According to Stillinger-Weber (force field), a nanosheet of WMoSe$_4$ (biaxial strain ε$_∥$ = +1%) has a strain energy E$_s$ of 2.803 meV per atom and an average in-plane stress (tensile positive) of 1.397 N/m.